First-principles data

According to HSE12s, AgNiTi₂ (P4/mmm, No. 123) has a density of states within about 0.2 eV of the Fermi level of 1.077 states/eV per atom and a mean Fermi velocity of 3.195 10⁵ m/s.
At the HSE06 hybrid DFT level, C₃Ge₂Ti (P6₃mc, No. 186) shows a calculated band gap of 1.62 eV.
According to SevenNet-0 (machine-learned potential), LaHfNbO6 (P-31c) has a volume of 14.6 Å³/atom.
According to RPA@r2SCAN, ZrZnAl2 (P4/mmm) has a formation energy of -0.50 eV/atom.